Simulation summary

Compound & Symmetry & Case & Functional & Remark & Result \\
\hline
surface-bound MoO$_{2}$Cl on silicon-terminated Mo$_{5}$Si$_{3}$(110) & - & - & rev-vdW-DF2 & - & max. Mo-O bond length (adsorbate) 2.10 Å \\
gas-phase dissociative electron attachment e⁻ + MoO2Cl2(SMe2) → MoOCl2(SMe2) + O⁻ & - & - & B2GP-PLYP-D3(BJ)//ωB97X-D3(BJ) & not checked against measurements; a ground state's spin is unsure & thermochemical onset at 0 K 4.48 eV \\
coherent epitaxial film of Al$_{0.25}$Ga$_{0.75}$N on the (0001) surface of GaN & - & Al atom (bonded to 1 H at 1.77 Å and 4 N at 1.92 to 2.00 Å; bonded to the added H; 4.2 Å into the Al0.25Ga0.75N from the interface at the Ga face (0001) of GaN) at interstitial H (charge -1; 4.8 Å into the Al0.25Ga0.75N from the interface at the Ga face (0001) of GaN) in a stack & HSE06 ΔSCF & atoms' shifts narrowly missed their lab check; one small model of the interface; the alloy is an ordered stand-in; the frozen core made Al's shifts 12% off in test molecules & Al 2p CLS vs. the mean BE in the defect-free Al$_{0.25}$Ga$_{0.75}$N interior -0.60 eV \\
Cl-covered NiAl(110) at a coverage of 4.3 Cl atoms/nm², starting from the clean surface & - & reaction HCl(g) → Cl(surface) + 1/2 H2(g), surface unit cell of 0.92 nm² & rev-vdW-DF2//r²SCAN+rVV10 & r2SCAN+rVV10 missed its lab check & mean reaction energy between zero coverage and this coverage -1.06 eV \\
InSb & F-43m & antiphase boundary with (110) as its boundary plane, after in-plane rigid-body translation from the ideal structure, 3% compressive strain normal to the plane, including work against the constant stress, fault spacing 30 Å & r²SCAN & not checked against measurements; a shift away from the gap comes only from the repetition & computed band gap reduction 0.062 eV; ΔE$_{VBM}$ (E$_{VBM}$ minus that of the perfect crystal) 0.171 eV; conduction-band-edge shift with respect to the defect-free crystal, ΔE$_{CBM}$ 0.109 eV \\
H scission step AlH$_{2}$(N(CH$_{3}$)$_{3}$)* → AlH(N(CH$_{3}$)$_{3}$)* + H* on the Al/Co termination of CoAl(110) & - & - & harmonic transition-state theory on optB88-vdW//rev-vdW-DF2 & the same calculation in rev-vdW-DF2 missed its lab check on barriers & log10(k$_{rev}$/s⁻¹) at 300 °C, per site at unit coverages 9.9 \\
monoanion [Hf(C$_{2}$O$_{4}$)(OH)$_{3}$(H$_{2}$O)]⁻ in water solution & - & distorted octahedral, singlet, ligand bound by 2 carboxyl O; ligand, in any protonation state: oxalate & ωB97M-V/SMD//B3LYP-D4 with no outer waters & - & E$_{HOMO}$ -9.910 eV; energy of the lowest unoccupied molecular orbital (which may be diffuse) 0.749 eV; gas-to-solution transfer energy (continuum solvent model) -342.3 kJ mol⁻¹; dipole moment about the center of mass 13.85 D \\
H interstitial in amorphous In-Ga-Zn-O (In:Ga:Zn = 3:2:1) & - & mean across sites & HSE06 & a learned potential made the glass; probably too shallow; leaves out levels buried in the valence band, so may be too shallow & occupied H single-particle level referenced to the conduction band edge, charge -1 -1.93 eV \\
decomposition of chemisorbed or physisorbed CH$_{2}$NH to surface-bound CHNH and H on Co/Si-terminated CoSi(100) & - & - & optB88-vdW//rev-vdW-DF2 & the same calculation in rev-vdW-DF2 missed its lab check & E$_{a}$ from the adsorbed reactant 0.81 eV; apparent activation barrier, referenced to the gas-phase reactant -1.10 eV \\
ZrO$_{2}$:La (monoclinic P21/c, 6.25 cat.% La, compensating V_O at 1.56% of O sites, dopants sequentially filling adjacent cation planes ⊥ polar-phase c axis) & - & relaxed lattice, Zr$_{30}$La$_{2}$O$_{63}$ simulation cell & HSE06 & not checked against measurements & ε$_{∞}$ (mean) 4.46 \\
Se interstitial embedded within the layer of free-standing single-layer Janus 2H-WSSe & - & - & r²SCAN+rVV10 & the same atoms are lower as another defect; not checked against measurements & E$_{form}$ of the neutral state, Se-rich limit (μ_Se = bulk Se) 6.91 eV \\
Lu$_{5}$NiPb$_{3}$ & P6$_{3}$/mcm & r2SCAN-relaxed structure & PBEsol + Boltzmann transport with a constant mean free path & the same calculation in r2SCAN missed its lab check & weak-field ordinary Hall coefficient at 295 K with the magnetic field along the a axis -6.17 ×10⁻¹⁰ m³/C; low-field ordinary R$_{H}$ (295 K, H ∥ c) -3.23 ×10⁻¹⁰ m³/C; ordinary Hall coefficient R$_{0}$ in the weak-field limit at 295 K, averaged over directions (negative for electron-like carriers) -5.19 ×10⁻¹⁰ m³/C \\
C & Fd-3m & interstitial Si, charge -1, 1 unpaired electron & HSE06 & from a small supercell, whose images affect the defect strongly & nearest-neighbor Si–C distance 1.63 Å; Si–C stretching force constant for the nearest C atom 39.6 eV/Å²; 2nd to 4th shortest Si–C interatomic distance 1.72 Å; Si–C stretching force constant for the 2nd to 4th nearest C atoms 28.4 eV/Å²; separation between silicon and its 5th closest neighboring carbon atom 1.76 Å; bond-stretching force constant k between Si and its 5th closest C atom 18.9 eV/Å² \\
Mo(110) (clean surface) & - & C atom (in C10H9ClHf; bonded to H, 2 C and Hf, and to Mo of the surface; one of 2 alike) of reacted HfCp2Cl2 (split into C10H9ClHf (on Mo), H (on Mo) and Cl (on Mo)), adsorbed at an areal density of 0.89/nm² & RPBE ΔSCF on r²SCAN+rVV10 geometries & not checked against measurements; other products may be lower & core-level C 1s binding-energy shift (relative to C bonded to H, 2 C and Hf in gaseous HfCp2Cl2, after adding the adsorbate-free surface's work function) -1.61 eV \\
TiAl$_{3}$ & I4/mmm & zinc diffusion via vacancies, Al-site substitutional–vacancy pair, vacancy also on the Al site & RPBE on r²SCAN geometries & the same calculation in r2SCAN missed its lab check; an upper bound & activation energy of diffusion at a fixed vacancy concentration 0.81 eV \\
Si(001)–Si$_{3}$N$_{4}$ interface & - & Si atom (bonded to 1 H at 1.50 Å and 4 N at 1.78 to 1.91 Å; bonded to the added H; 1.5 Å into the amorphous Si3N4 from the interface) at interstitial H (charge -1; 1.1 Å into the amorphous Si3N4 from the interface) in a stack & PBEsol ΔSCF on HSE06 geometries & atoms' shifts narrowly missed their lab check; one small model of the interface; the frozen core made Si's shifts 12% too large in test molecules & Si 2p chemical shift relative to the same atom in the absence of the defect -1.11 eV; initial-state component of the Si 2p CLS vs. the same atom in the defect-free cell -1.03 eV; final-state component of the Si 2p CLS vs. the same atom in the defect-free cell -0.08 eV \\
amorphous In-Ga-Zn oxide (In:Ga:Zn = 10:1:1) & - & O atom (bonded to 3 In at 2.06 to 2.11 Å) (the lower in coupling of 2 such), defect-free, quenched sample 1 & r²SCAN & such values missed their lab check; a learned potential made the glass & ¹⁷O quadrupolar coupling constant C_Q 5.17 MHz; quadrupolar asymmetry parameter η$_{Q}$ 0.36 \\
gaseous SiCl(OSiH3)⁻ & - & doublet, anion of: chloro(siloxo)silicon & ωB97X-D3(BJ) & - & E$_{ZPE}$ 0.837 eV; highest ν$_{harm}$ 2218 cm^-1 \\
(111)-oriented TiN with O on every N site of the next growth layer and H attached to one of every three such O atoms & - & F atom (bonded to Ti of the surface; one of 2 alike) of reacted XeF2 (split into Xe (with no bond to the surface) and 2 × F (on Ti)), adsorbed at an areal density of 1.08/nm² & RPBE ΔSCF on r²SCAN+rVV10 geometries & not checked against measurements; an idealized termination; other products may be lower & ΔE$_{B}$(F 1s) relative to Xe-bonded F in XeF$_{2}$ gas with the surface's pre-adsorption work function added -3.28 eV \\
Σ51 (1 1 10)[1-10] symmetric tilt grain boundary in bcc Nb & - & - & r²SCAN & not checked against measurements & work of separation 4.24 J/m² \\
Sc-substituted wurtzite GaN (41.7% of all cation sites) with substitution limited to every second c-plane cation layer & - & unstrained single-domain Ga$_{28}$Sc$_{20}$N$_{48}$ supercell & HSE06 & not checked against measurements & elastic modulus C11 282 GPa; elastic modulus C12 126 GPa; elastic modulus C13 119 GPa; elastic modulus C33 237 GPa; elastic modulus C44 66 GPa \\
β-Ga$_{2}$O$_{3}$ & - & point defect Li$_{i}$, charge state +1, free-carrier scattering neglected, directionally averaged & PBEsol (partly with r²SCAN force constants) + T-matrix and Boltzmann transport & the same calculation in r2SCAN missed its lab check on dopants that give free carriers; the defect's scattering is probably a little low & defect density threshold for 10% suppression of κ$_{ph}$ at room temperature 7.1e+19 cm^-3 \\
2H-MoS2 & P63/mmc & C on S's site, 2H polytype, at the measured lattice, charge 0, C3v symmetry, local vibrational mode: the 2nd highest of 2 & r²SCAN & - & harmonic isotopic shift Δν relative to ¹²C on ¹³C labeling of the defect's C atom -20.1 cm^-1 \\
reaction cyclo[CCCHCHCCCHCH]* → CHCHCCCHCHCC* on Al/Ir-terminated IrAl(110) & - & - & harmonic transition-state theory on optB88-vdW//rev-vdW-DF2 & the same calculation in rev-vdW-DF2 missed its lab check on barriers & log10(k$_{1}$/s⁻¹), forward step, T = 200 °C -5.1; log10(k$_{1}$/s⁻¹), forward step, T = 300 °C -1.8; log10(k$_{1}$/s⁻¹), forward step, T = 400 °C 0.6; log₁₀ of the backward rate constant k$_{b}$ (s⁻¹) at 300 °C -2.5 \\